First-principles data

PBEsol+SOC gives the (100) tetragonal LaCoGeN surface (P4/nmm) (3.8 Å thick film) a mean density of states in a window of roughly ±0.2 eV centred on EF of 0.622 states/eV per atom, a largest atomic spin magnetic moment of 0.922 Bohr magnetons and a largest single-atom μ_orb (magnitude) of 0.109 Bohr magnetons.